DFT results

ωB97M-V/C-PCM//B3LYP-D4 run on aqueous-phase silicon–nitrogen bond cleavage by H3PO4 in hydrogen-rich nitride or polysilazane modeled as the SiH(NH2)2–NHSiH3 cluster, 3 further explicit waters, etchant at 1 mol/L, associative path (remark: this method missed its lab check) finished: Gibbs energy of the reactant complex relative to the separated reactants (25 °C) = 9.1 kJ/mol, Gibbs energy of the first transition state relative to the separated reactants (Si-O forms, 25 °C) = 9.0 kJ/mol, Gibbs energy of the first intermediate relative to the separated reactants (adduct, 25 °C) = -32.8 kJ/mol, Gibbs energy of the second transition state relative to the separated reactants (2 H transfers, 25 °C) = -7.2 kJ/mol, Gibbs energy of the second intermediate relative to the separated reactants (adduct, 25 °C) = -58.8 kJ/mol, Gibbs energy of the third transition state relative to the separated reactants (Si-O forms and H transfer, 25 °C) = -38.0 kJ/mol